{"formula": "Co(CH3N(CH3)CH2CHN(CH3)CH3)Cl2* → CoCl2* + CH3N(CH3)CH2CHN(CH3)CH3* on Co(0001)", "xc": "rev-vdW-DF2", "remark": "a reactant or product has no intact minimum", "breaking Co-N bond distance at the TS [angstrom]": 2.71, "imaginary frequency of the transition state (magnitude, rigid slab) [cm^-1]": 36, "net Bader charge of the adsorbate at the transition state [e]": -0.72}
{"formula": "Hf-doped rutile TiO2 (1 Hf replacing Ti in 8 formula units)", "case": "(101) film clamped to the lattice of RuO2, space group P-1, the ideal rutile cell's axes, single domain at 0 K and fixed strain", "xc": "LDA", "remark": "the same calculation in r2SCAN+rVV10 missed its lab check; for one orientation of the dopants; undoped rutile TiO2 comes out much too soft", "secant permittivity along the film normal between ±1 MV/cm": 216, "P(1 MV/cm) − P(0) along the film normal [μC/cm2]": 19.04, "stored energy density U (E = 1 MV/cm, out of plane) [J/cm³]": 7.26}
{"formula": "OH-terminated α-cristobalite SiO2(101), 4.9 single SiOH/nm²", "case": "reaction O-Si(OEt)3* + H2O → O-Si(OH)(OEt)2* + EtOH (co-reactant's ligand exchange; following O-H* + Si(OEt)4 → O-Si(OEt)3* + EtOH; the grafted Si is bonded to one O of the surface), 1.63 nm² cell", "xc": "RPBE//r²SCAN+rVV10", "remark": "not checked against measurements", "adsorption energy before reaction, E(adsorbed) − E(separated) [eV]": -0.38, "reaction energy from separated reactants to separated products [eV]": -0.13, "energy of the separated products relative to the separated reactants, at the best site found [eV]": -0.16, "reaction energy from separated reactants to adsorbed products, before desorption [eV]": 0.35, "energy needed to release the adsorbed product into the gas phase [eV]": -0.48}
{"formula": "N3≡Ga• dangling bond near the Si3N4/GaN polar-face interfaces", "case": "0.6 Å into the GaN from interface 1, the Ga face, (0001), of GaN against Si3N4, total charge 0, reaction: Ga-H + H′2 → Ga-H′ + HH′", "xc": "r²SCAN+rVV10", "remark": "one path at one site in one model; the H2 is bound to the site; not checked against measurements", "E_rel of the initial state (ref. charge-neutral passivated site alone and free H2) [eV]": 0.70, "transition-state energy relative to the isolated neutral passivated site and gas-phase H2 [eV]": 1.43}